At the r²SCAN level, ScMgSb (scandium magnesium antimonide) (space group P4/nmm, #129) shows a site moments (Sc) of 0.39 μB. According to r2SCAN+U+rVV10, C10H12Cl6FeO8Ru2 (space group P21/c, #14) has a site moments (Fe) of 3.42 μB. At the r2SCAN+U+rVV10 level, WTl2OF5 (space group I4mm, #107) shows a site moments (W) of 0.37 μB and a site moments (O) of -0.06 μB. According to r²SCAN, NaCeBe2H8 (sodium cerium beryllium hydride) (space group R-3, #148) has a site moments (Ce) of 0.92 μB. At the r²SCAN level, intermetallic Fe3Co2Rh (space group P4/mmm, #123) shows a site moments (Co) of 1.99 μB and a site moments (Rh) of 1.02 μB. At the r²SCAN level, intermetallic Y2Mn3Al9 (space group Cmcm, #63) shows a site moments (Y) of -0.16 μB. According to r²SCAN, VCoAs (vanadium cobalt arsenide) (space group F-43m, #216) has a site moments (V) of 1.28 μB, a site moments (Co) of -0.45 μB and a site moments (As) of -0.04 μB. According to r²SCAN, Na2LiMnAs2 (space group Ibam) has a site moments (Mn) of 3.83 μB and a site moments (As) of -0.10 μB.